•Si≡C3 center with F added close to the SiO$_{2}$/4H-SiC{0001} interface of model 3, 0.7 Å deep in 4H-SiC, interface 1, Si-face (0001) 4H-SiC/SiO$_{2}$ by HISS (remark: one site in one model; shallow levels aren't counted; a lower structure may be missing) -> stable charge state across the 4H-SiC band gap 0.00 e